First-principles data

Formula & Case & Theory & Result \\
\hline
monocation [MoCl$_2$(H$_2$O)$_4$]⁺ in water solution & spin-3/2 octahedral complex & B3LYP-D4/C-PCM with 12 explicit outer waters & Mo–Cl bond length (avg.) 2.463 Å; mean Mo–O(aqua) distance 2.152 Å; number of H-bonds donated by the solute to the outer waters 8; number of hydrogen bonds accepted from outer-sphere water molecules 4 \\
aqueous [MoO2Cl2(H2O)2] & octahedral, singlet & B3LYP-D4/C-PCM with 12 explicit outer waters & Mo–Cl bond length (avg.) 2.390 Å; mean Mo–oxo bond distance 1.694 Å; mean Mo–O(aqua) distance 2.271 Å; number of H-bonds donated by the solute to the outer waters 4; number of hydrogen bonds accepted from outer-sphere water molecules 3 \\